First-principles data

formula, system, theory, remark, result
clean (0001) surface of titanium, "surface Ti atom (bonded to 9 Ti, and to S of the adsorbate; 0.2 Å above the adsorbate-free surface's top heavy atom; one of 2 alike) beside reacted EtSH (split into C2H5S (on Ti) and H (on Ti)), adsorbed at an areal density of 0.84/nm²", PBEsol ΔSCF on r²SCAN+rVV10 geometries, "its lab check passed, but had no case like this; other products may be lower", "binding energy of the Ti 2p3/2 photoemission line (zero at the Fermi level, calibrated using one measured line) 453.84 eV; titanium 2p3/2 core-electron binding energy shift (ΔCEBE) from the same level in the substrate 0.11 eV"
clean (100)-oriented TiN surface, "surface Ti atom (bonded to 5 N, and to Cl of the adsorbate; level with the adsorbate-free surface's top heavy atom) beside reacted SiH3Cl (split into SiH3 (on N and Ti) and Cl (on Ti)), adsorbed at an areal density of 0.86/nm²", PBEsol ΔSCF on r²SCAN+rVV10 geometries, "its lab check passed, but had no case like this; its calibration, in a metal, may not carry over; other products may be lower", "binding energy of the Ti 2p3/2 photoemission line (zero at the Fermi level, calibrated using one measured line) 454.91 eV"
hydroxylated anatase TiO2 (001) facet with 4.7 singly coordinated OH groups per nm², "surface Ti atom (bonded to 5 O, and to O of the adsorbate; 1.5 Å below the adsorbate-free surface's top heavy atom) beside the adsorbed product of the step O-Ti(OtBu)3* + H2O → O-Ti(OH)(OtBu)2* + tBuOH (earlier: Ti(OtBu)4 binds at O-H and loses OtBu as tBuOH), adsorbed at an areal density of 0.78/nm²", HSE06 ΔSCF on r²SCAN+rVV10 geometries, "its lab check passed, but had no case like this; the real surface's full reconstruction is left out; its calibration, in a metal, may not carry over; the product may have lower forms; less sure for a transition metal in a compound", "E_B(Ti 2p3/2) (adsorbate-free surface E_vac = 0, calibrated to one experimental line) 463.71 eV"
clean C54-TiSi2(001), "surface Ti atom (bonded to 8 Si, and to Al of the adsorbate; level with the adsorbate-free surface's top heavy atom) beside reacted AlHMe2 (split into C2H6Al (on Si and Ti) and H (on Si and Ti)), adsorbed at an areal density of 0.64/nm²", r²SCAN ΔSCF on r²SCAN+rVV10 geometries, "its lab check passed, but had no case like this; the thin slab distorts; the surface is metastable, as it has a lower form; its calibration, in a metal, may not carry over; other products may be lower", "binding energy of the Ti 2p3/2 photoemission line (zero at the Fermi level, calibrated using one measured line) 453.95 eV"
bare Si0.5Ge0.5(100) slab with surface dimers buckled in a p(2 × 2) pattern, "Ti atom (in Cl3Ti; bonded to 3 Cl, and to 2 Ge and 2 Si of the surface) of reacted TiCl4 (split into Cl3Ti (on Ge and Si) and Cl (on Si)), adsorbed at an areal density of 0.82/nm²", HSE06 ΔSCF on r²SCAN+rVV10 geometries, "its lab check passed, but had no case like this; one random arrangement of the alloy; its calibration, in a metal, may not carry over; other products may be lower; less sure, as electrons probably drifted into a level that the hole pulls down; less sure for a transition metal in a compound", "E_B(Ti 2p3/2) (adsorbate-free surface E_vac = 0, calibrated to one experimental line) 460.52 eV"